First-principles data

GaAs (space group F4̄3m), Ge substituting for As at the (111) coherent twin boundary, polar rotation twin boundary, defect charge -1, with respect to the same defect in the bulk on the lower-energy side | r²SCAN (VASP) (remark: not checked against measurements; uncertain by about 0.005 eV from the potential step across the fault) | relative energy of the site with local hexagonal stacking 1.2 Å from the fault midplane on the cation-face side: 0.015 eV | E_site (cubic stacking, 2.1 Å from the fault midplane toward the anion face): 0.009 eV | E_site at d = 4.5 Å from the fault center (cation-face side, cubic layer): 0.000 eV | E_site (cubic stacking, 5.3 Å from the fault midplane toward the anion face): 0.000 eV
GaP (space group F-43m), interstitial He at the intrinsic stacking fault on (111), charge 0, relative to its lowest site in the bulk | HSE06 on r²SCAN geometries (VASP) (remark: not checked against measurements) | site energy E_site for a position adjacent to 3 Ga and 3 P, offset 1.7 Å from the middle of the fault toward the anion-polar face: -0.219 eV
SiC (space group F-43m), Ga on Si's site at the intrinsic stacking fault on (111), charge -1, relative to its site in the bulk on the polar fault's lower-energy side | r²SCAN (VASP) (remark: not checked against measurements; uncertain by about 0.01 eV from the potential step across the fault) | relative energy of the site with local hexagonal stacking 0.3 Å from the fault midplane on the cation-face side: 0.078 eV | relative defect energy ΔE at a hexagonal (h) site 2.2 Å from the fault mid-plane towards the anion-polar face: -0.028 eV | E_site at d = 2.8 Å from the fault center (cation-face side, cubic layer): 0.224 eV | E_site (cubic stacking, 4.7 Å from the fault midplane toward the anion face): -0.010 eV | E_site (cubic stacking, 12.3 Å from the fault midplane toward the anion face): -0.001 eV
Si (space group Fd3̄m), Al_Si at the ISF on the (111) plane, charge state 0, carrier included as in heavily doped material, relative to the bulk site | HSE06 on r²SCAN geometries (VASP) (remark: not checked against measurements; the cell has little or no gap) | site energy at 0.4 Å from the fault center (hexagonal stacking): -0.144 eV | site energy at 2.8 Å from the fault center (hexagonal stacking): -0.102 eV